Calculated properties

[optB88-vdW] ZrSnP2I2 [Pm] (remark: doubtful): DOS within ~0.2 eV of EF = 0.339 states/eV per atom
[LDA] Mo2N (dimolybdenum nitride) [I41/amd], +2.4% biaxial strain in (001), no Poisson relaxation: DOS within ~0.2 eV of EF = 0.708 states/eV per atom
[AM05] 3R-niobium diselenide, -4.5% biaxial strain in (0001), no Poisson relaxation: DOS within ~0.2 eV of EF = 0.815 states/eV per atom, mean Fermi velocity ⟨vF⟩ = 2.612 10⁵ m/s
[BLYP] TaRhRu2 [P4/mmm]: DOS within ~0.2 eV of EF = 0.947 states/eV per atom, mean Fermi velocity ⟨vF⟩ = 4.820 10⁵ m/s
[GGA-PBEsol] AsCoCr [P4/nmm], +4.5% biaxial strain in (001), no Poisson relaxation: DOS within ~0.2 eV of EF = 1.133 states/eV per atom, spin polarization ratio near the Fermi energy = 55.27 %, highest spin magnetic moment among all atomic sites = 2.370 μB
[r²SCAN] Co4MoNb [F-43m]: DOS within ~0.2 eV of EF = 1.722 states/eV per atom
[vdW-DF-C09] Bi2FeO6Ru [P4/mmm], 8 GPa: DOS within ~0.2 eV of EF = 0.674 states/eV per atom, spin polarization ratio near the Fermi energy = -35.53 %, highest spin magnetic moment among all atomic sites = 2.748 μB
[WC] L21 Fe2SiV, constrained to the MnFe2Si lattice: DOS within ~0.2 eV of EF = 0.922 states/eV per atom, mean Fermi velocity ⟨vF⟩ = 1.657 10⁵ m/s, spin polarization ratio near the Fermi energy = 80.20 %, highest spin magnetic moment among all atomic sites = 0.439 μB
[r²SCAN+rVV10] ReS2Te2Zr [P-6m2], 1.5 GPa: DOS within ~0.2 eV of EF = 0.900 states/eV per atom
[GGA-PBE] CaDyO6SbSr [F-43m]: DOS within ~0.2 eV of EF = 0.658 states/eV per atom, spin polarization ratio near the Fermi energy = -100 %, highest spin magnetic moment among all atomic sites = 4.819 μB
[WC] AgCoNbRh [Pmmm], +3% biaxial strain in (001), no Poisson relaxation: DOS within ~0.2 eV of EF = 0.285 states/eV per atom, mean Fermi velocity ⟨vF⟩ = 3.515 10⁵ m/s
[LDA] NbWS2Te2 [P3m1], -1% uniaxial strain along [1-100]: DOS within ~0.2 eV of EF = 0.664 states/eV per atom